Simulation summary

| compound | system | functional | remark | E_f(q = +3, E_F = E_VBM) [eV] | E_f(q = +2, E_F = E_VBM) [eV] | E_f(q = 0, E_F = E_VBM) [eV] | formation energy with the Fermi level at midgap [eV] |
|---|---|---|---|---|---|---|---|
| cubic yttrium sesquioxide | Al substituting for Y, on the 8a site with 6 O neighbours at a mean 2.28 Å, in the growth that favours it most, with chemical potentials relative to the elements of -6.86 eV for Al and -8.04 eV for Y | r2SCAN with HSE06 band edges | not checked against measurements | 0.18 | 0.65 | 1.99 | 1.99 |